According to transition-state theory on HSE06-D3(BJ)//r2SCAN+rVV10, the reaction N-H* + HfCl4 → N-HfCl3* + HCl at a full inhibitor layer of 1,2,4-triazole (bound by triazole + NH2* → C2H2N3* + NH3; 3.4 per nm²), less one molecule per cell, on amorphous Si3N4 with 4.3 NH2 and 4.3 NH per nm² (1.16 nm² cell, gas at 10 Pa) (remark: not checked against measurements; an unconfirmed saddle; its edge-sharing tetrahedra may be unusually reactive; one patch of a glass that a learned potential made; the slab has a lower form; with estimated vibrations) has a log10(net TOF / s⁻¹) at 150 °C, without competing reactions of -13.8, a log10(net TOF / s⁻¹) at 250 °C, without competing reactions of -8.7 and a log10(net TOF / s⁻¹) at 350 °C, without competing reactions of -5.3.

According to DFT-r2SCAN, an In atom (bonded to 5 O and 1 H; to 6 O without the defect; 1.98 Å from the defect) at an O vacancy holding two H (charge 0; as two H on metals; the missing O was bonded to 4 In; nearest metals In at 2.1 Å, In at 2.1 Å, In at 2.3 Å, In at 2.5 Å and In at 3.5 Å) in amorphous In-Zn-O with In:Zn = 1:1 (remark: such values missed their lab check, which had only other elements; a learned potential made the glass; includes a lasting rearrangement of the glass) has a C_Q(¹¹⁵In) of -176 MHz and an asymmetry parameter of the nuclear quadrupole interaction of 0.87.

At the scalar-relativistic r2SCAN level, the oxygen–iodine neutral-atom pair in isolation (lowest-energy state found, μ > 0 for I(δ+) polarity) shows a dipole moment at R = 1.1 Å of -0.66 D, a dipole moment at R = 1.2 Å of 0.02 D, a dipole moment at R = 1.3 Å of 0.64 D, a dipole moment at R = 1.4 Å of 1.18 D, a dipole moment at R = 1.5 Å of 1.62 D and a dipole moment at R = 1.6 Å of 1.94 D.

According to ωB97M-V/SMD//B3LYP-D4 with no outer waters and a literature proton hydration energy, H⁺ release from [Ga(NH3)3(H2O)3]³⁺ to form [Ga(NH3)3(OH)(H2O)2]²⁺ in aqueous solution (remark: this method missed its lab check; the method's mean absolute error on like measurements is 4.1 log units) has a pK_a at 25 °C of -2.1 and a standard Gibbs free energy of reaction at 25 °C of -12.1 kJ mol⁻¹.

According to r2SCAN+rVV10 on rescaled rev-vdW-DF2 geometries, O in place of one Si atom 0.4 Å below the Si-terminated ZrSi2(021) surface (axes c < a < b, O relaxes off the site) (remark: the same calculation in rev-vdW-DF2 missed its lab check on pure metals) has an O_Si defect formation energy with chemical potentials from gas-phase H2O minus H2 for O and the elemental solid for Si of -0.95 eV and an impurity segregation energy, E(this site) − E(same site type 5.3 Å deep) of -2.84 eV.

According to PBE0-D3(BJ)//ωB97X-D3(BJ), gaseous ZrClBr (name: bromochlorozirconium) (remark: not a one-electron transition, so may not be a spectrum's first strong band) has a vertical ionisation energy (VIE) of 7.50 eV.

At the ωB97M-V/C-PCM//B3LYP-D4 with no outer waters and a literature proton hydration energy level, the aqueous equilibrium [Ni(OH)3(H2O)3]⁻ ⇌ [Ni(OH)4]²⁻ + 2 H2O + H⁺ (remark: the same calculation in ωB97M-V/SMD missed its lab check) shows a pK_a at 25 °C of 19.4.

According to HSE06 (partly with r2SCAN force constants) + T-matrix and Boltzmann transport, a vacancy on O's site in monoclinic HfO2 [P21/c] (fourfold O site, charge +2, no free-carrier scattering, averaged over directions) (remark: the same calculation in r2SCAN missed its lab check on dopants that give free carriers; the defect's scattering is probably a little low; the host's anharmonic force constants fit less well than usual; a lower structure may have been missed; this charge state may not be the stable one) has a concentration of defects at which the phonon thermal conductivity at 300 K falls by 10% of 3.3e+19 per cm³ and a concentration of defects at which the phonon thermal conductivity at 300 K falls by 50% of 5.2e+20 per cm³.